First-principles data

Task: estimate the r²SCAN result for Ta solute atom in the Σ7 (321)/[-111] symmetric tilt GB in face-centred cubic Cu (area per solute atom of 0.96 nm²) (remark: this method missed its lab check).
Answer: lowest segregation energy, referenced to a substitutional site in bulk Cu (negative values favour segregation) -0.78 eV

Q: What does r²SCAN give for an O atom (bonded to 1 In and 2 Ga; to 2 In and 2 Ga without the defect; 4.00 Å from the defect) at interstitial H (charge -1; as a hydroxyl; nearest metals Ga at 2.6 Å, In at 2.7 Å, In at 2.9 Å, In at 2.9 Å and Ga at 2.9 Å) in amorphous In-Ga oxide (In:Ga = 1:1) (remark: not checked against measurements; a learned potential made the glass; metals trap two of the electrons, and in HSE06 such forms are almost never as stable as charge +1; without the cell's charged background, about 0.2 eV higher per unit of positive charge; with the core hole its sign may differ)?
A: The initial-state contribution to the O 1s binding energy shift from the average over O atoms in the defect-free film is 0.07 eV and the ΔEB(O 1s, initial state) with respect to the same site in the defect-free cell is -0.24 eV.

Task: estimate the G0W0@ωB97X-D3(BJ)//ωB97X-D3(BJ) result for gaseous PH2(tBu) (name: (tert-butyl)phosphine).
Answer: BE of occupied level 7 (levels counted from the highest, degeneracies grouped) 15.3 eV, BE of occupied level 8 (levels counted from the highest, degeneracies grouped) 15.6 eV and BE of occupied level 9 (levels counted from the highest, degeneracies grouped) 17.9 eV

Task: estimate the binary-encounter-Bethe (BEB) theory on G0W0 levels//ωB97X-D3(BJ) result for gaseous tBuNHNH2 (name: tert-butylhydrazine) (remark: not checked against measurements).
Answer: energy of the electron-impact ionisation cross-section maximum 74 eV

Q: What does r²SCAN+rVV10 on rev-vdW-DF2 geometries give for an ordered monolayer of the carboxylic acid C12H24O2 (R-COOH → RCOO* + ½ H2, R = undecyl) on (111) face of bare silver (2-molecule cell, 5.56 molecules/nm²) (remark: not checked against measurements)?
A: The monolayer formation energy per molecule from the uncoated substrate and the vapor (negative values favorable) is -1.38 eV and the work function Φ of the uncoated substrate is 4.53 eV.

Q: What does rev-vdW-DF2 with spin-orbit coupling give for a bilayer of HfSSe (S-Hf-Se from the bottom) on HfSSe (Se-Hf-S from the bottom) in AcB CbA stacking (anion positions in capital letters, lowest atomic plane first) (remark: not checked against measurements)?
A: The VBM at Γ relative to the vacuum level above is -5.744 eV, the layer-projected weight of the valence band maximum (VBM) on layer 1 from the bottom is 50 %, the layer-projected weight of the valence band maximum (VBM) on layer 2 from the bottom is 50 %, the E_CBM at M w.r.t. the vacuum above the top surface is -5.355 eV, the layer 1 contribution to the CBM (layers counted from the bottom) is 50 % and the layer 2 contribution to the CBM (layers counted from the bottom) is 50 %.

Task: estimate the r²SCAN result for Cu substituting for Ru at the coincidence interface of RuAl(110) with O-terminated α-quartz SiO2(0001) (substituting for Ru 2.5 Å from the interface plane, one solute atom per 1.26 nm², matched at 10:6 surface cells, rotated by 0°, SiO2 strained by 1.1% and -1%) (remark: not checked against measurements; an idealized interface, with no sites tried inside the SiO2; the partner has distorted; may not be fully relaxed; the host has moments that may be an artifact; the interface was relaxed in a higher electronic state).
Answer: segregation energy E_seg (zero: solute substituting in bulk RuAl, negative: bound) -0.12 eV

Q: What does r²SCAN+rVV10 give for the reaction O-H* + InMe2(dmp) → O-InMe(dmp)* + CH4 (first ligand exchange; dmp = 3-dimethylaminopropyl) on α-cristobalite SiO2(101) with a single-silanol density of 4.9 nm⁻² (cell area 1.63 nm²)?
A: The energy of the slab's highest occupied state with respect to vacuum after reaction and desorption of any gaseous byproduct is -5.90 eV, the E_LUMO of the reacted slab vs. vacuum (any gas-phase product removed) is -0.86 eV and the Δμz per cell (z outward, surface after the step minus surface before, any gaseous product removed) is 0.84 e Å.

Q: What does HSE give for a near-interface V_C-H defect at SiO2 on the polar faces of 4H-SiC (distance from interface 1 3.8 Å, within 4H-SiC, (0001) Si-face in contact with SiO2) (remark: one site in one model; not checked against measurements)?
A: The energy released on binding a free H atom, with the defect in charge state +2 both before and after is 1.89 eV, the energy released on binding a free H atom, with the defect in charge state +1 both before and after is 2.72 eV, the energy released on binding a free H atom, with the defect in charge state 0 both before and after is 2.41 eV, the binding energy relative to an isolated H atom (positive if bound) with the Fermi level at the 4H-SiC valence band maximum is 2.54 eV and the E_bind(H) (isolated-atom reference, exothermic positive, EF at midgap of 4H-SiC) is 2.72 eV.

Task: estimate the r²SCAN result for an O atom (neighbours Ga at 1.85 Å (which has 4 O), Ga at 1.89 Å (4 O), Ga at 2.07 Å (5 O); 2.68 Å from the defect) at interstitial H (charge -1; as H on metal; nearest metals Ga at 1.6 Å, Ga at 2.3 Å, Ga at 3.0 Å, Ga at 3.1 Å and Ga at 3.2 Å) in amorphous Ga2O3 (remark: not checked against measurements; a learned potential made the glass; usually not the lowest form at this charge; without the cell's charged background, about 0.2 eV higher per unit of positive charge; with the core hole its sign may differ).
Answer: initial-state contribution to the O 1s binding energy shift from the average over O atoms in the defect-free film -0.16 eV and ΔEB(O 1s, initial state) with respect to the same site in the defect-free cell 0.94 eV

Q: What does r²SCAN+rVV10 give for one CH4 molecule on free-standing monolayer hexagonal BN with a 13-atom nanopore (the three rings meeting at one B) whose 9 rim atoms each bear a single H (translocation transition state)?
A: The maximum guest harmonic frequency in the rigid-sheet approximation is 3142 cm^-1, the 2nd highest harmonic vibrational frequency of the guest (sheet fixed) is 3130 cm^-1, the 3rd highest harmonic vibrational frequency of the guest (sheet fixed) is 3129 cm^-1, the 4th highest harmonic vibrational frequency of the guest with the sheet fixed is 3026 cm^-1, the 5th highest harmonic vibrational frequency of the guest with the sheet fixed is 1550 cm^-1 and the 6th highest harmonic vibrational frequency of the guest with the sheet fixed is 1545 cm^-1.

Task: estimate the LAK with a full core hole on r²SCAN geometries result for an O atom (neighbours Ga at 1.85 Å (which has 4 O), Ga at 1.86 Å (5 O), Zn at 1.91 Å (4 O)) in amorphous In-Ga-Zn oxide (In:Ga:Zn = 2:1:3) (defect-free, quenched sample 1, 1 eV broadening, energy scale calibrated to ZnO's measured peak) (remark: not checked against measurements; a learned potential made the glass).
Answer: X-ray absorption cross-section σ at O K-edge peak 1 of 4 1.24 Mb, absolute height of the 2nd of 4 peaks in the oxygen K-edge absorption spectrum 0.75 Mb, σ_peak (O K-edge XAS, peak 3 of 4) 0.62 Mb and photoabsorption cross-section σ at O K-edge peak 4 of 4 0.44 Mb

Task: estimate the optB88-vdW//rev-vdW-DF2 result for the elementary step MoO2Br* + * → MoO2* + Br* on Mo5Si3(110) with Si termination (remark: this method puts whole depositions too far uphill).
Answer: ΔE_rxn (species adsorbed separately) 0.01 eV

Task: estimate the transition-state theory on HSE06-D3(BJ)//r²SCAN+rVV10 with a ωB97M-V cluster correction result for the etch step (*N)2(*NH)Si(SH) + HF(g) → (*N)2(*NH)SiF + H2S(g) (HF replacing SH) on β-Si3N4(0001) (NH2: 6.0 nm⁻², NH: 6.0 nm⁻²) (cell area 1.50 nm²) (remark: r2SCAN+rVV10 missed its lab check on barriers).
Answer: log10 k (k in s⁻¹, reaction from the adsorbed state, 25 °C) -24.0, log10 k (k in s⁻¹, reaction from the adsorbed state, 250 °C) -8.3 and log10 k (k in s⁻¹, reaction from the adsorbed state, 600 °C) 0.1

Task: estimate the rev-vdW-DF2 result for gaseous V(C8H7F3NO2)3 (C8H7F3NO2 has SMILES Cc1nc(C=C([O-])C(F)(F)F)oc1C) (from the crystal with space group P21/c, Z = 4 per primitive cell).
Answer: electric dipole moment 8.89 D, mean bond length ⟨d(V–O)⟩ 1.955 Å and mean bond length ⟨d(V–N)⟩ 2.106 Å

Task: estimate the DD-PBE0 on HSE06 geometries result for substitutional tantalum on the gallium site in GaN (charge +1, spin 1/2, about Cs symmetry, nucleus: Ga with 4 N at 1.93 to 1.97 Å, 3.28 Å from the atom with the most spin, mean of 2 alike) (remark: the isotropic part lacks core polarization).
Answer: isotropic hf interaction constant a of ⁶⁹Ga 47.3 MHz and Ga-69 dipolar hyperfine constant A_dip (A∥ = A_iso + 2A_dip) 2.18 MHz

Q: What does r²SCAN give for an O atom (bonded to 4 In; 3.27 Å from the defect) at interstitial H (charge -1; as H on metal; nearest metals Zn at 1.6 Å, Zn at 1.6 Å, In at 2.9 Å, In at 2.9 Å and In at 3.2 Å) in amorphous In-Zn oxide (In:Zn = 1:1) (remark: such values missed their lab check; a learned potential made the glass; usually not the lowest form at this charge; includes a lasting rearrangement of the glass)?
A: The oxygen-17 quadrupolar coupling C_Q is -1.92 MHz and the EFG asymmetry parameter η is 0.85.

Q: What does r²SCAN give for an O atom (bonded to 1 In, 1 Ga and 1 Zn; to 1 In, 1 Ga and 2 Zn without the defect; 2.48 Å from the defect) at an O vacancy holding one H (charge -1; as H on metal; the missing O was bonded to 1 In, 1 Ga and 1 Zn; nearest metals Ga at 1.5 Å, Zn at 1.9 Å, In at 2.0 Å, Zn at 3.4 Å and Zn at 3.7 Å) in amorphous mixed oxide of indium, gallium and zinc in the atomic proportions 2:1:2 (remark: such values missed their lab check; a learned potential made the glass; it may ionize in a larger cell; metals trap two of the electrons, and in HSE06 such forms are almost never as stable as charge +1)?
A: The oxygen-17 quadrupolar coupling C_Q is 4.20 MHz and the EFG asymmetry parameter η is 0.35.

Q: What does rev-vdW-DF2 give for Ru(tmm)(CO)3 adsorbed on Al-terminated RuAl(100) precovered with 3.1 CH3CH(CH2)CH3 per nm² (1.61 nm² cell, tmm: trimethylenemethane) (remark: this method missed its lab check on clean surfaces)?
A: The energy of adsorption (negative = exothermic) is -0.99 eV and the change in adsorption energy relative to the clean surface (positive = weaker binding) is 0.54 eV.

Task: estimate the r²SCAN+rVV10 result for Ca-doped polar orthorhombic HfO2 (Pca2₁) with Ca on 6.25% of cation sites and charge-compensating vacancies on 3.12% of O sites (biaxially strained (-2%) (001) film, single Hf30Ca2O62 SQS, coherent polarization reversal, O-crossing path through Pbcm (cation planes traversed)).
Answer: average relative displacement of anions and cations on polarization reversal 0.689 Å and Z* of an anion averaged over its travel -1.95 e

Q: What does DD-PBE0 give for H interstitial in amorphous In-W-O (In:W = 5:1) (n = 18 electron-trap sites, EF = E_CBM) (remark: a learned potential made the glass; not checked against measurements; single trapped electrons weren't searched, and may be lower in hybrids)?
A: The share of sites most stable in charge state +1 is 56 % and the share of sites most stable in charge state -1 is 44 %.

Task: estimate the HSE06 on r²SCAN geometries result for an O atom (bonded to 2 Ga and 1 Zn; 2.66 Å from the defect) at an O vacancy (charge 0; the missing O was bonded to 2 Ga and 1 Zn; nearest metals Ga at 1.2 Å, Ga at 1.6 Å, Zn at 2.5 Å, Ga at 3.1 Å and Ga at 3.3 Å) in a-Ga-Zn-O (cation ratio Ga:Zn = 5:1) (remark: such values missed their lab check; a learned potential made the glass).
Answer: oxygen-17 quadrupolar coupling C_Q -2.92 MHz

Task: estimate the r²SCAN+rVV10 result for the reaction Si2H5* → SiH(SiH3)* + H* (decomposition of an adsorbed fragment; the group's H moves to a surface Ge atom that is two bonds from its site, and its Si atom bonds to a surface Ge atom that is two bonds from its site) at the two atoms of one dimer (Ge-Si2H5 and Ge-H) on Si(001) 2×1 surface with the first layer replaced by Ge, without co-adsorbates (2.36 nm² supercell) (remark: not checked against measurements; a state with two lone dangling bonds may have a lower, spin-polarized form; the reference surface relaxed to a lower form).
Answer: ΔrE 0.09 eV

Q: What does HSE give for Ga on Zr's site next to N on O's site in monoclinic ZrO2 [P21/c] (charge +3, spin 1/2, on the O site with 3 Zr at a mean 2.09 Å, about C1 symmetry, nucleus: O with 1 N at 1.35 Å and 2 Zr at 2.19 to 2.31 Å, 1.35 Å from the atom with the most spin)?
A: The spin-up minus spin-down p occupation in the atom's PAW sphere is 0.085 electrons.